First-principles data

chalcopyrite cadmium germanium arsenide, at the r2SCAN+rVV10 geometry / r2SCAN+rVV10 with independent particles and G0W0's gap, where absorption reaches 1 per μm / calculated opt. band gap 0.68 eV; vs measured: band gap 0.53 eV (0 K)
cubic FeV2O4 / r2SCAN0 (remark: in the listed cell's axes, as a mean over any domains of the calculated Fddd structure) / C11 254 GPa / C12 168 GPa / C13 168 GPa / C33 254 GPa / C44 92.4 GPa / C66 92.4 GPa